| Crystal | Space group | Functional | Formation energy per atom [eV/atom] | expt. |
|---|---|---|---|---|
| delta-vanadium(III) nitride | - | r²SCAN+D4 | -1.30 | formation enthalpy -217.3 kJ/mol (B1) |
| rocksalt strontium monoxide | Fm-3m | rVV10 | -2.98 | formation enthalpy -589.9 kJ/mol (298 K) |
| tetragonal LB4 (Li2B4O7) | I41cd | MS2 | -2.47 | formation enthalpy -804 kcal/mol (298 K) |
| 1T-zirconium disulphide | - | PBEsol | -1.57 | formation enthalpy -577.4 kJ/mol (hexagonal, 298 K) |